Calculated properties

Compound, Space group, System, Functional, Remark, Result
CH2OH(ads) → HCHO(ads) + H(ads) on Al3Sc(111) with mixed Al/Sc termination, -, -, harmonic transition-state theory on optB88-vdW//rev-vdW-DF2, the same calculation in rev-vdW-DF2 missed its lab check on barriers, "log10 of the rate constant of the forward reaction in s⁻¹ at 200 °C 8.0; log10 of the rate constant of the forward reaction in s⁻¹ at 300 °C 8.8; log10 of the rate constant of the forward reaction in s⁻¹ at 400 °C 9.4; 300 °C reverse rate constant per site at unit coverages, log10(k/s⁻¹) -2.3"
gaseous GaCl3(NCMe), -, name: (acetonitrile)trichlorogallium, ωB97M-V//ωB97X-D3(BJ), -, Ga 4s character of the excess-electron orbital in the fragmented anion 36 %; Cl 3p character of the excess-electron orbital in the fragmented anion 34 %; Ga 4p character of the excess-electron orbital in the fragmented anion 23 %; excess-electron MO character beyond the occupied free-atom AO shells in the dissociated anion 6 %; ⟨r²⟩^(1/2) of the extra electron's orbital in the dissociated anion 2.0 Å
Al(CH3)Br2 adsorbed on Al-terminated Al3Ti(110), -, -, optB88-vdW//rev-vdW-DF2, the same calculation in rev-vdW-DF2 missed its lab check on binding energies, "ΔG_ads (harmonic approximation, 200 °C, 10 Pa) -0.53 eV; ΔG_ads (harmonic approximation, 300 °C, 10 Pa) -0.27 eV; ΔG_ads (harmonic approximation, 400 °C, 10 Pa) -0.01 eV"
tetragonal perovskite lead titanate, -, Co at an interstitial site (Co_i), DFT (r2SCAN), -, "closest cobalt–oxygen distance, charge state +3 1.81 Å; closest cobalt–oxygen distance, charge state +2 1.83 Å; closest cobalt–oxygen distance, charge state +1 1.90 Å"
clean monoclinic WO3(001), -, "ordered monolayer of the thiol C11H22S (R-SH → RS* + H*, R = undec-10-enyl, H* on a surface anion), 3.69 molecules per square nanometre, with 2 in the computational cell", rev-vdW-DF2, "not checked against measurements; protons moved, so the layer isn't quite the equation's product", SAM formation energy per molecule vs the unfunctionalized surface and gas-phase precursor (negative if exothermic) -1.71 eV; SAM formation energy per area vs the unfunctionalized surface and gas-phase precursor (favorable when negative) -6.3 eV/nm²
unsupported (001) nanosheet comprising 6 cationic layers of m-HfO2 (P21/c), -, "2×1 cell, bare, doped with 1 Ti for Hf per 53 Å² cell, dopants in the outermost cation layer", r2SCAN+rVV10, not checked against measurements, ECN_av(Ti) 4.2; mean Ti bond distance 1.895 Å; ⟨q_Bader⟩ of Ti 2.26 e; change in bond vectors far from the dopant atoms (mean) 0.00 Å
clean m-HfO2(001), -, "surface O atom (bonded to Hf, and to O of the adsorbate; 0.7 Å above the adsorbate-free surface's top heavy atom) beside reacted O3 (split into O2 (on Hf) and O (on Hf and O)), coverage 0.95 × 10¹⁴ cm⁻²", r2SCAN+rVV10, "the surface is metastable, as it has a lower form; other products may be lower", internuclear distance of the oxygen-hafnium bond 2.16 Å; O–O bond distance to the adsorbed species 1.32 Å
"SiF4 adsorbate on PtSi(011) with Si termination, indexed with axes b < a < c", -, -, r2SCAN+rVV10//rev-vdW-DF2, the same calculation in rev-vdW-DF2 missed its lab check, "binding energy to the surface (negative if bound) -0.28 eV; formation energy referenced to gas-phase HF, SiH4 and H2 -5.81 eV"
"hydroxylated rutile SnO2(110), with 4.7 terminal OH and 4.7 bridging OH per nm²", -, "Si atom (in C3H9Si; bonded to 3 C, and to O of the surface) of the adsorbed product of the step O-H* + SiMe3(NMe2) → O-SiMe3* + HNMe2, coverage 0.78 × 10¹⁴ cm⁻²", PBEsol ΔSCF on r2SCAN+rVV10 geometries, "its lab check passed, but had no case like this; the product may have lower forms", binding energy Eb of the silicon 2p3/2 level with respect to the vacuum level of the surface without adsorbates (calibrated to one measured line) 105.38 eV
NH3 on CsCl-type RuSi(110) with mixed Ru/Si termination, -, surface cell area 0.97 nm², rev-vdW-DF2, -, φ (coverage 1.0 nm⁻²) 4.19 eV; mean Bader charge per adsorbate at 1.0 per nm² 0.14 e; φ (coverage 2.1 nm⁻²) 3.41 eV; mean Bader charge per adsorbate at 2.1 per nm² 0.11 e; φ (coverage 3.1 nm⁻²) 3.02 eV; mean Bader charge per adsorbate at 3.1 per nm² 0.07 e
regular O atom near the interface of amorphous Al2O3 on ZnO(11-20), -, "5.3 Å into the amorphous Al2O3 from interface 1, total charge +1, reaction: O-H → H on another O, sought towards the channel's middle", hybrid DFT (HSE06), one path at one site in one model; not checked against measurements, activation barrier in the forward direction 1.14 eV; ETS − EFS 1.04 eV; reaction energy 0.09 eV
wurtzite GaN, P63mc, "Fe on Ga's site next to a vacancy of N, charge +1, spin 5/2, about Cs symmetry, nucleus: Ga with 4 N at 1.94 to 1.95 Å, 3.19 Å from the atom with the most spin, mean of 2 alike", DD-PBE0 on HSE06 geometries, the isotropic part lacks core polarization, gallium-69 contact hyperfine constant 8.82 MHz; Ga-69 dipolar hyperfine constant A_dip (A∥ = A_iso + 2A_dip) 1.31 MHz
isolated N⁰–Nb⁰ atom pair, -, putative electronic ground state, scalar-relativistic r2SCAN, -, relative energy E_rel of the second-lowest vs. the lowest electronic configuration found at 0.6 Å 0.90 eV; relative energy E_rel of the second-lowest vs. the lowest electronic configuration found at 0.7 Å 0.32 eV; relative energy E_rel of the second-lowest vs. the lowest electronic configuration found at 0.8 Å 0.27 eV; relative energy E_rel of the second-lowest vs. the lowest electronic configuration found at 0.9 Å 0.60 eV; relative energy E_rel of the second-lowest vs. the lowest electronic configuration found at 1 Å 0.10 eV; relative energy E_rel of the second-lowest vs. the lowest electronic configuration found at 1.1 Å 0.31 eV
hydroxylated α-Al2O3(0001) surface with 15.3 bridging OH groups per nm², -, "C atom (bonded to 3 H and N; one of 4 alike) of intact adsorbed Zr(NEtMe)4, coverage 0.73 × 10¹⁴ cm⁻²", HSE06 ΔSCF on r2SCAN+rVV10 geometries, not checked against measurements, C 1s BE shift (ref. C bonded to 3 H and N in TEMAZ gas) -1.19 eV
bare tungsten(110), -, "reaction HfCl4 → HfCl3* + Cl* at a full inhibitor layer of 1,3-diisopropylimidazol-2-ylidene (bound by IiPr → C9H15N2* + ½ H2; 1.3 per nm²), less one molecule per cell,, A = 1.48 nm², P = 10 Pa", transition-state theory on r2SCAN+rVV10, "not checked against measurements; from a constrained structure, not a true saddle; the product can fall back, so it assumes a further step that takes 1 s; with estimated vibrations", "log10 of the site-normalised net rate (s⁻¹) at 150 °C, parallel reactions not considered -4.9; log10 of the site-normalised net rate (s⁻¹) at 250 °C, parallel reactions not considered -3.8; log10 of the site-normalised net rate (s⁻¹) at 350 °C, parallel reactions not considered -3.1"
amorphous Ta2O5 surface with an OH density of 4.7 nm⁻², -, "reaction O-H* + Hf(NMe2)4 → O-Hf(NMe2)3* + HNMe2 (Hf(NMe2)4 = tetrakis(dimethylamido)hafnium) at a full inhibitor layer of butanethiol (bound by BuSH + OH* → C4H9S* + H2O; 3.1 per nm²), less one molecule per cell,, A = 1.27 nm², P = 10 Pa", transition-state theory on r2SCAN+rVV10, not checked against measurements; an upper limit; one patch of a glass that a learned potential made; other bonds change too; the slab has a lower form; with estimated vibrations, "log10 of the site-normalised net rate (s⁻¹) at 150 °C, parallel reactions not considered 4.1; log10 of the site-normalised net rate (s⁻¹) at 250 °C, parallel reactions not considered 4.1; log10 of the site-normalised net rate (s⁻¹) at 350 °C, parallel reactions not considered 4.0"
isolated Ni⁰–Bi⁰ atom pair, -, "lowest electronic state found, head-on collision, vs. center-of-mass energy", scalar-relativistic Hartree-Fock, not checked against measurements, r_min at 1000 eV 0.672 Å; r_min at 3000 eV 0.4934 Å
c-silicon, -, "H–Fe defect pair (H_i–Fe_i), net magnetization 2 μB (q = +1), 3 μB (q = 0), metastable geometry for q = 0", HISS + one-dimensional multiphonon theory with HSE06 coupling, "one vibration describes it poorly; from an extrapolated curve; near or past the s-wave limit, so it only shows fast capture; such values missed their lab check badly, and real capture can be far faster", "electron trapping cross-section at 300 K, direct multiphonon mechanism, trap charge +1 before capture 2.4e-13 cm²"
amorphous Ga2O3 (a-Ga2O3), -, "O atom (neighbours Ga at 1.84 Å (which has 4 O), Ga at 1.87 Å (4 O), Ga at 2.08 Å (5 O); 3.33 Å from the defect) at an O vacancy (charge +2; the missing O was bonded to 3 Ga; nearest metals Ga at 2.2 Å, Ga at 2.3 Å, Ga at 2.7 Å, Ga at 3.3 Å and Ga at 3.8 Å), convolved with a 1 eV broadening function, energies calibrated on the observed peak of ZnO", r2SCAN with a full core hole, not checked against measurements; a learned potential made the glass, "O K-edge XANES peak height (absolute cross section, peak 1 of 2) 1.31 Mb; σ_abs at O K-edge peak 2 of 2 0.73 Mb"
"SiI3* -> SiI2* + I* on δ-Ni2Si(100) with Ni termination, in the b < a < c setting", -, -, r2SCAN+rVV10//rev-vdW-DF2, the same calculation in rev-vdW-DF2 missed its lab check; no saddle was found on the path, proposed-path barrier height above the adsorbed initial state 0.00 eV
dissociation of adsorbed cyclo[C(C(CH2)(CH3))CHCHC(CH2)CHCH] into cyclo[C(C(CH)(CH3))CHCHC(CH2)CHCH]* and H* on Ru(0001), -, -, rev-vdW-DF2, -, "dTS(C-H), breaking bond 1.57 Å; rigid-slab imaginary frequency at the first-order saddle point, given as a positive number 855 1/cm; net adsorbate charge at the transition state from Bader analysis -0.81 e; E_ZPE(TS) − E_ZPE(IS) -0.11 eV"
"ZrO2 (polar orthorhombic, Pca2_1) co-doped with La on 6.25% and Ge on 3.12% of cation sites, with charge-compensating vacancies on 1.56% of the O sublattice", -, "unstressed, disorder represented by a single Zr29La2GeO63 quasirandom cell", r2SCAN+rVV10, -, mean Bader net atomic charge on lanthanum 2.15 e; mean Bader net atomic charge on zirconium 2.69 e; mean Bader net atomic charge on germanium 2.47 e; mean Bader net atomic charge on oxygen -1.34 e
O_i in a-InGaZnO4, -, "peroxide site, bond lengths at q = 0: O(1)–Zn 1.95 Å, O(1)–Zn 2.06 Å, O(2)–Ga 1.90 Å, O(2)–In 2.32 Å", DFT (r2SCAN), "a learned potential made the glass; not checked against measurements, and a related check on crystals missed; the RPA puts such levels lower in energy; one site in one model", Ec − ε(0/2-) 0.62 eV
aqueous oxidation of the Si-H bond of Si(AsH2)(SiH3)(OH)-H (a cluster model of silicon with arsenic) by H2O2, -, "3 additional explicit water molecules, 1 M etchant, stepwise oxidation", r2SCAN-D4/SMD//B3LYP-D4, this method missed its lab check, "ΔG of the reactant complex vs. separated reactants (25 °C) 14.5 kJ/mol; Gibbs free energy of the intermediate (adduct) relative to the separated reactants at 25 °C 55.0 kJ/mol; Gibbs free energy of TS2 (H–O formation, Si–H and O–O cleavage, H transfer) relative to the separated reactants at 25 °C 69.3 kJ/mol; relative free energy of the product complex (PC) at 25 °C, with the sum of the isolated reactants set to zero -423.9 kJ/mol"